Calculations on a substitutional chlorine impurity (Cl_O) in amorphous In-Ga-Zn-O of composition In:Ga:Zn = 2:3:1 (O position with first-shell Ga at 1.85, 2.02 Å and In at 2.09 Å in the undefected host, EF at the CB minimum, (1/2)Cl2 and (1/2)O2 as energy references) with HSE (remark: a learned potential made the glass; not checked against measurements; one site in one model) yield an E^f (q = +1) of 1.39 eV and an E^f (q = -1) of 3.80 eV.
Calculations on gaseous MoCp(NH2)2⁺ (triplet, cation of: diamido(cyclopentadienyl)molybdenum) with ωB97X-D3(BJ) (remark: a ground state's spin is unsure) yield a shortest Mo–C bond length (central atom to ligand) of 2.346 Å, a center-to-ligand d_max(Mo–C) of 2.427 Å, a Mo–N distance (center to ligand) of 1.907 Å, a θ_min(Cp–Mo–N) of 124 deg, a θ_max(Cp–Mo–N) of 130 deg and a ∠N–Mo–N of 106 deg.
Calculations on Ge migration by the vacancy mechanism in TiAl3 [I4/mmm] (on Al's site, paired with a vacancy of Al) with PBEsol on r2SCAN geometries (remark: not checked against measurements; an upper bound; activation energies built on it missed their lab check) yield a migration energy in the (001) plane of 0.90 eV, an upper bound on the 3D migration barrier of 1.24 eV and a peak energy of the highest impurity–vacancy exchange step, measured from the most strongly bound impurity–vacancy pair of 0.74 eV.
Calculations on one HF molecule in a-Si:H (10% H, H12Si108 cell) (bottleneck in one glass model, ring made of 7 silicon atoms, centred 1.93 Å from the nearest unperturbed host atom, closest guest–host contact H–Si at 1.87 Å) with r2SCAN+rVV10 (remark: not checked against measurements; a learned potential made the glass; for the intact gas, which may also react with the glass) yield an ETS − E_gas for permeation (TS: highest point of the easiest path through the glass, gas: free-gas reference state) of 2.52 eV, an activation energy for diffusion, from the most stable site to the top of the easiest path through the glass of 2.93 eV and a ΔZPE (permeation barrier) of -0.03 eV.
With RPBE on r2SCAN geometries, we obtain for an B atom occupying an Ta site in amorphous Ta36Si14N50 (averaged over the different sites) (remark: not checked against measurements; a learned potential made the glass; some hops differ from the host atom's; only 1 site gave a value; sites were chosen for an easy hop of the host's atom) a defect-pair binding energy with a neighbouring V_Ta (positive: attractive, negative: repulsive) of -0.10 eV and a relative activation energy for vacancy hopping vs Ta (barrier difference less binding) of -0.29 eV.
With PBEsol ΔSCF on r2SCAN geometries, we obtain for Si on Hf's site next to a vacancy of O in monoclinic HfO2 [P21/c] (charge -2, on the O site with 3 Hf at 2.04 to 2.14 Å, atom: Hf with 6 O at 2.04 to 2.27 Å and 1 Si at 2.81 Å, 2.2 Å from the defect) (remark: such values missed their lab check, which had only other elements; the frozen core may make Hf's shifts 10 to 20% too large; less sure, as charge may have moved towards the hole) a Hf 4f core-level shift relative to the perfect crystal of -1.21 eV.
With a collision-limit estimate on CCSD(T)//PBE0-D3(BJ), we obtain for the gas-phase reaction SnMe3(NC4H8) → SnMe3 + NC4H8 (NC4H8: pyrrolidino) (remark: not checked against measurements) a log10(k∞,max/s⁻¹) at 200 °C of -10.6, a log10(k∞,max/s⁻¹) at 300 °C of -5.3 and a log10(k∞,max/s⁻¹) at 400 °C of -1.6.
With r²SCAN, we obtain for an O atom (bonded to 3 In at 2.06 to 2.13 Å) in amorphous InGaZnO4 of low density (5.24 g/cm³) (defect-free, quenched sample 3) (remark: such values missed their lab check; a learned potential made the glass; the sign means little, as η is near 1) a ¹⁷O quadrupolar coupling constant C_Q of -4.96 MHz and an electric-field-gradient (EFG) asymmetry η of 0.99.
With transition-state theory on HSE06-D3(BJ)//r2SCAN+rVV10, we obtain for tetrakis(tert-butoxo)hafnium adsorbed on AlN(0001) with 0.75 ML NH2 + 0.25 ML NH3 on the surface Al atoms (1.00 nm² of surface per supercell) (remark: not checked against measurements; crowded by its periodic images; the polar slab has an unscreened field) an Arrhenius activation energy for molecular desorption (250 °C) of 1.07 eV, a 150 °C rate constant for desorption as the intact molecule, as log10(k/s⁻¹) of 6.6, a 250 °C rate constant for desorption as the intact molecule, as log10(k/s⁻¹) of 9.1, a 350 °C rate constant for desorption as the intact molecule, as log10(k/s⁻¹) of 10.7 and a 450 °C rate constant for desorption as the intact molecule, as log10(k/s⁻¹) of 11.9.
Calculations on I substituting for one Ti atom 4.2 Å beneath the Si-terminated (021) surface of C49-TiSi₂ (axes a < c < b) with RPBE on rescaled rev-vdW-DF2 geometries (remark: the same calculation in rev-vdW-DF2 missed its lab check on pure metals; the real surface would probably be partly covered by its own adatoms) yield a substitution energy of I for Ti (I referenced to gas-phase HI minus ½ H2, Ti to solid Ti) of 7.71 eV.
Calculations on an Cu atom dissolved interstitially in amorphous Ti37Al27C36 (optimized from starting points in the largest free-volume pockets, avg. over sites) with r²SCAN (remark: a learned potential made the glass) yield a magnetic moment on Cu at its relaxed site of 0.0 μ_B and a nearest-neighbor distance of Cu in the relaxed structure of 2.12 Å.
Calculations on a vacant boron site in cubic boron arsenide [F-43m] (total spin moment of 2 μB in the -1 charge state and 1 μB in the -2 charge state) with DD-r2SCAN (remark: the spin is unsure; such values missed their lab check) yield an energy released on relaxing charge state -1 from the equilibrium geometry of charge state -2 to its own of 0.18 eV, a S (q = -1, from the q = -2 geometry) of 9.0, a ħω_eff, charge state q = -1, along the -1/-2 configuration coordinate of 20 meV, an energy released on relaxing charge state -2 from the equilibrium geometry of charge state -1 to its own of 0.12 eV, a S (q = -2, from the q = -1 geometry) of 6.9 and a ħω_eff, charge state q = -2, along the -1/-2 configuration coordinate of 17 meV.
With r2SCAN+rVV10, we obtain for interstitial Cr in zinc-blende InSb [F-43m] a Q_Bader(Cr), q = +1 of 0.64 e.
Calculations on the carbon–hydrogen complex (C_P–H_i) in indium phosphide (charge 0, C3v symmetry, local vibrational mode: the 3rd highest of 4, 2-fold degenerate) with r²SCAN yield a H→D isotope shift of the defect's harmonic vibrational frequency of -85.9 1/cm, a harmonic frequency ratio r = ω(H)/ω(D) for deuterium substitution of the defect's hydrogen of 1.199 and a harmonic vibrational frequency shift on substituting ¹³C for the defect's ¹²C of -15.1 1/cm.
With r2SCAN with half a core hole, we obtain for an O atom (neighbours Zn at 1.92 Å (which has 4 O), Zn at 1.96 Å (4 O), Zn at 1.97 Å (4 O), Zn at 2.03 Å (4 O)) in amorphous phase of In-Ga-Zn-O with 1:1:4 cation stoichiometry (pristine structure from quench run 4, 1 eV line broadening, absolute energy scale set by the measured peak of ZnO) (remark: not checked against measurements; a learned potential made the glass) a peak photoabsorption cross section in the single-peaked O K-edge spectrum of 1.23 Mb.
With r2SCAN on HSE06 geometries, we obtain for a vacancy of B next to interstitial H in h-BN [P63/mmc] (at the measured lattice, charge -1, spin 1/2, about C2v symmetry, nucleus: N with 2 B at 1.39 to 1.41 Å, with the most spin, mean of 2 alike) a ¹⁴N nuclear quadrupole coupling constant of 1.01 MHz and an atomic spin population (Voronoi partitioning) of 0.424 electrons.
With HSE06-D3//r2SCAN+rVV10, we obtain for Sn(NMe2)4 adsorbed on hydroxylated anatase TiO2(001), with 4.7 terminal OH per nm² (coverage 0.78 × 10¹⁴ cm⁻², molecular state) (remark: not checked against measurements; the real surface's reconstruction is left out) an Ead (negative values indicate attraction to the surface) of -1.70 eV.
With r²SCAN, we obtain for Fe_i migration in ordered Hf0.5Zr0.5O2 [Pc] (an ordered alloy, path: the lowest for long-range travel along one line, charge 0) (remark: not checked against measurements) an activation barrier for hopping of 1.75 eV.
With optB88-vdW//r2SCAN+rVV10, we obtain for the reaction N-H* + Ru(PhEt)(Et-chd) → N-Ru(Et-chd)(PhEt·H)* (Ru(PhEt)(Et-chd) = (1-ethyl-1,4-cyclohexadiene)(ethylbenzene)ruthenium) at a full inhibitor layer of acetylacetone (enol) (bound by Hacac + NH2* → C5H7O2* + NH3; 3.4 per nm²), less one molecule per cell, on amorphous Si3N4 with 4.3 NH2 and 4.3 NH per nm² (1.16 nm² cell) (remark: not checked against measurements; a higher saddle may lie on the way; its edge-sharing tetrahedra may be unusually reactive; one patch of a glass that a learned potential made; the slab has a lower form) an apparent activation energy relative to the separated reactants of 1.65 eV, an energy barrier with respect to the adsorbed state of 2.77 eV and a shift of the transition-state energy by the inhibitor, inhibited less uninhibited surface, each at its best site of 0.93 eV.
Calculations on the reaction TiF3(NH3)(g) + e⁻ → TiF3(g) + NH3⁺(g) + 2e⁻ with CCSD(T)//ωB97X-D3(BJ) (remark: not checked against measurements) yield a thermodynamic threshold (T = 0 K) of 11.19 eV.
With transition-state theory on PBEsol with r2SCAN+rVV10's prefactor, we obtain for an adsorbed Pd monomer on fully H-capped Si(111) (one H per topmost Si) (remark: the same calculation in r2SCAN+rVV10 missed its lab check on barriers; it lies within the top layers, so is no ordinary adatom) a site-to-site jump frequency per path along the easiest direction at 25 °C of 26000 s⁻¹, a site-to-site jump frequency per path along the easiest direction at 100 °C of 1.1e+06 s⁻¹, a site-to-site jump frequency per path along the easiest direction at 250 °C of 8.5e+07 s⁻¹ and a site-to-site jump frequency per path along the easiest direction at 400 °C of 9.3e+08 s⁻¹.
With GGA-PBEsol, we obtain for polar orthorhombic HfO2 (space group 29) with cation-site Ga at 18.8% and compensating O vacancies on 4.69% of the O sublattice (σ = 0, Hf26Ga6O61 SQS (one configuration), monodomain, direction 1 = longest axis, direction 3 = +P defined from the fluorite structure) (remark: not checked against measurements) a C11 of 283 GPa, a C22 of 329 GPa, a C33 of 321 GPa, a C23 of 111 GPa, a C13 of 87 GPa and a C12 of 120 GPa.
With rev-vdW-DF2, we obtain for adsorbed BH2N(CH3)2 on Mo(110) a closest B(ads)–Mo(surf) contact of 2.32 Å, a closest H(ads)–Mo(surf) contact of 1.93 Å, a closest N(ads)–Mo(surf) contact of 2.28 Å, an adsorbate B–H bond length of 1.29 Å, an adsorbate B–N bond length of 1.51 Å and a maximum N–C bond distance in the adsorbate of 1.48 Å.
With r²SCAN, we obtain for an In atom (neighbours O at 2.02, 2.05, 2.23, 2.29, 2.33 and 2.60 Å; nearest metal Ga at 3.24 Å; 2.66 Å from the defect) at interstitial H (charge +1; as a hydroxyl; nearest metals Ga at 2.5 Å, In at 2.7 Å, Zn at 2.7 Å, In at 2.9 Å and Ga at 2.9 Å) in amorphous phase of In-Ga-Zn-O with 1:2:1 cation stoichiometry (remark: not checked against measurements; a learned potential made the glass; without the cell's charged background, about 0.2 eV higher per unit of positive charge; with the core hole its sign may differ) an initial-state chemical shift of the In 1s binding energy from its mean in the defect-free film of 0.33 eV and a ΔEB(In 1s, initial state) with respect to the same site in the defect-free cell of 0.31 eV.